Computed values

When a Ga atom (neighbours O at 1.76, 1.77 and 1.80 Å; nearest metal Ga at 3.07 Å; 2.54 Å from the defect) at an O vacancy (charge +2; the missing O was bonded to 1 In, 1 Ga and 1 Zn; nearest metals Zn at 1.9 Å, In at 2.2 Å, Ga at 2.5 Å, Ga at 3.2 Å and Ga at 3.3 Å) in InGaZnO4 in a low-density amorphous state at 4.75 g/cm³ is calculated with HSE06 ΔSCF on r²SCAN geometries (remark: not checked against measurements; a learned potential made the glass; without the cell's charged background, about 0.2 eV higher per unit of positive charge), the core-level Ga 2p binding-energy shift (relative to its element's mean in the defect-free film) is 1.05 eV.
When a Sn substitutional on As in zinc-blende gallium arsenide (charge -1, atom: Ga with 3 As at 2.46 Å and 1 Sn at 2.53 Å, 2.5 Å from the defect) is calculated with r²SCAN ΔSCF (remark: such values missed their lab check, which had only other elements; one k-point can split like atoms by about 0.3 eV), the core-level Ga 2p binding-energy shift (relative to the perfect crystal) is -0.68 eV, the initial-state part of the Ga 2p shift (relative to the perfect crystal) is -0.60 eV and the final-state (screening) part of the Ga 2p shift (relative to the perfect crystal) is -0.08 eV.
When a Ga atom (with a share of the trapped electrons; neighbours O at 1.86, 1.90 and 1.98 Å; nearest metal Ga at 2.36 Å; 3.91 Å from the defect) at an O vacancy holding one H (charge -1; as H on metal; the missing O was bonded to 3 Ga; nearest metals Ga at 1.6 Å, Ga at 1.9 Å, Ga at 2.4 Å, Ga at 3.2 Å and Ga at 3.5 Å) in non-crystalline Ga2O3 is calculated with r²SCAN ΔSCF (remark: not checked against measurements; a learned potential made the glass; metals trap two of the electrons, and in HSE06 such forms are almost never as stable as charge +1; without the cell's charged background, about 0.2 eV higher per unit of positive charge), the core-level Ga 2p binding-energy shift (relative to its element's mean in the defect-free film) is -0.28 eV.
We ran LAK ΔSCF on r²SCAN geometries on a Ga atom (neighbours O at 1.94, 1.97, 2.00, 2.02, 2.06 and 2.20 Å; nearest metal Zn at 2.87 Å) in amorphous In-Ga-Zn-O (In:Ga:Zn = 5:1:3) (quenched, defect-free, sample ID 4) (remark: not checked against measurements; a learned potential made the glass) and found that its core-level Ga 2p binding-energy shift (relative to its element's mean in the defect-free film) is -0.17 eV.
We ran HSE06 ΔSCF on r²SCAN geometries on the vacancy–Ga complex (v_O–Ga_Hf) in HZO in Pc, no. 7 (polar orthorhombic phase, Hf and Zr in alternate (001) planes, charge -1, on the O site with 2 Hf at 2.04 to 2.14 Å and 1 Zr at 2.17 Å, atom: Ga with 3 O at 2.00 to 2.28 Å, part of the defect) (remark: such values missed their lab check, which had only other elements) and found that its core-level Ga 2p binding-energy shift (relative to Ga on Hf's site at charge -1) is -0.56 eV.
When a Ga atom (neighbours O at 1.84, 1.93, 2.10, 2.15 and 2.26 Å; H at 1.68 Å; nearest metal Ga at 2.93 Å; 1.68 Å from the defect) at interstitial H (charge -1; as H on metal; nearest metals Ga at 1.7 Å, Ga at 2.0 Å, Ga at 2.2 Å, Ga at 2.7 Å and Ga at 2.9 Å) in amorphous Ga-Zn oxide (Ga:Zn = 5:1) is calculated with LAK ΔSCF on r²SCAN geometries (remark: not checked against measurements; a learned potential made the glass; usually not the lowest form at this charge; without the cell's charged background, about 0.2 eV higher per unit of positive charge), the core-level Ga 2p binding-energy shift (relative to its element's mean in the defect-free film) is -0.34 eV.
When a Ga atom (neighbours O at 1.81, 1.85, 1.90 and 1.90 Å; nearest metal In at 2.95 Å; 3.76 Å from the defect) at an O vacancy (charge +2; the missing O was bonded to 2 In and 2 Ga; nearest metals In at 2.2 Å, Ga at 2.2 Å, Ga at 2.3 Å, In at 2.4 Å and In at 3.0 Å) in amorphous In-Ga-Zn-O (In:Ga:Zn = 3:2:1) is calculated with HSE06 ΔSCF on r²SCAN geometries (remark: not checked against measurements; a learned potential made the glass; includes a lasting rearrangement of the glass; without the cell's charged background, about 0.2 eV higher per unit of positive charge), the core-level Ga 2p binding-energy shift (relative to its element's mean in the defect-free film) is 0.76 eV.
We ran HSE06 ΔSCF on a Ga atom (bonded to 3 O at 1.87 to 1.94 Å and 1 In at 2.70 Å; 1.7 Å from the defect's centre; 6.8 Å into the amorphous InGaZnO4 from the interface) at an O vacancy (charge 0; 5.2 Å into the amorphous InGaZnO4 from the interface) in a stack of amorphous InGaZnO4 capped with amorphous HfO2 (remark: atoms' shifts narrowly missed their lab check; one small model of the interface) and found that its core-level Ga 2p binding-energy shift (relative to the same atom without the defect) is -0.50 eV.